We ran r²SCAN on Y5Ni6In11 in Cmmm, orthorhombic and found that its cell volume per atom is 20.4 Å^3/atom. When InTa2S4 in Imm2, orthorhombic is calculated with r²SCAN, the plasma energy is 2.37 eV, the root-mean-square Fermi velocity is 3.91 ×10⁵ m/s, the interconnect figure of merit ρλ is 34.9 ×10⁻¹⁶ Ω m², the min. plasma freq. is 0.34 eV, the largest principal plasma frequency is 3.02 eV and the figure of merit ρλ along the optimal transport axis is 21.4 ×10⁻¹⁶ Ω m². We ran r²SCAN on Co2Rh2Ir3 in C2/m and found that its maximum sphere-projected spin moment is 1.93 μB. We ran r2SCAN+U on SrCaCrF7 in Pnma and found that its density-of-states mass of conduction electrons is 18 mₑ, its N_C (300 K) is 1.9e+21 cm^-3, its E(next same-spin CB) − E(lowest CB) is 0.00 eV, its exchange splitting between the conduction band minima of the two spin channels is 0.86 eV, its density of states effective mass of holes is 25 mₑ and its valence band effective density of states N_v at room temperature is 3.1e+21 cm^-3. When BaAg3Sn in Imma, orthorhombic is calculated with r²SCAN, the ratio of absorption cross-section to particle volume for a small sphere suspended in water at wavelengths of 400 to 700 nm is 26 μm²/μm³ and the ratio of absorption cross-section to particle volume for a small sphere suspended in water at wavelengths of 700 to 1350 nm is 5.6 μm²/μm³. We ran r²SCAN on UPdSb2 in P4/nmm and found that its cell volume per atom is 23.7 Å^3/atom. When MgRuNbO6 in P4_2nm, tetragonal is calculated with r²SCAN, the valence-band separation E_v1 − E_v2 within the VBM spin channel is 0.03 eV. We ran HSE06 on SrYBr5 in P2_1/m, monoclinic and found that its computed min. direct gap is 4.17 eV and its computed band-gap energy (incl. SOC) is 4.06 eV. When Ti3Cu4 in I4/mmm, tetragonal is calculated with r²SCAN, the logarithmic derivative of the magnetic moment with respect to volume is 1.34 and the bulk modulus of elasticity is 148 GPa. We ran r²SCAN on CoRh4Ir5 in P4/mmm, tetragonal and found that its DOS at E_F is 1.07 per eV per atom. We ran r2SCAN+rVV10 on La2InBi4 in P-4m2 and found that its C11 is 87.6 GPa, its C12 is 43.5 GPa, its C13 is 37.7 GPa, its C33 is 55.2 GPa, its C44 is 30.6 GPa and its C66 is 39.8 GPa. When CsLiOs2O8 in C2/m, monoclinic is calculated with r2SCAN shifted to the HSE06 gap, the long-wavelength refractive index is 1.91, the ion-clamped dielectric constant is 3.66, the optical constant n at 589 nm is 1.97, the long-wavelength birefringence is 0.136, the birefringence Δn at 589 nm is 0.167 and the photon energy at which the direct absorption coefficient reaches 1 μm⁻¹ is 1.84 eV. We ran r²SCAN on YCo2Ga3 in P6/mmm, hexagonal and found that its zz component of the Y electric-field-gradient tensor in its principal axis system is 11.8 ×10²¹ V/m², its EFG asymmetry parameter η at the Y site is 0.00, its zz component of the Co electric-field-gradient tensor in its principal axis system is 4.96 ×10²¹ V/m², its EFG asymmetry parameter η at the Co site is 0.00, its Co NQCC (absolute value) is 50.4 MHz and its highest NQR transition frequency for Co is 10.8 MHz. We ran r²SCAN on Y2Rh4SnGe3 in P-4m2, tetragonal and found that its spectral reflectance R(λ) at 450 nm is 43 %, its spectral reflectance R(λ) at 550 nm is 49 %, its spectral reflectance R(λ) at 633 nm is 58 % and its spectral reflectance R(λ) at 650 nm is 58 %. When TaNbRuPt in Pmmm is calculated with r²SCAN, the computed band-gap energy (incl. SOC) is 0.00 eV. We ran r2SCAN+U on Ni5(SeO3)4Cl2 in P-1, triclinic and found that its nearest-neighbour Se–O distance is 1.66 angstrom, its nearest-neighbour Ni–O distance is 2.00 angstrom and its nearest-neighbour Ni–Cl distance is 2.33 angstrom.